Simulation summary

We ran DFT-r2SCAN on Co3Fe3TiTa2Si3 (No. 44) and found that its mean bond length at the Ta site for 8-fold coordination is 2.510 angstrom.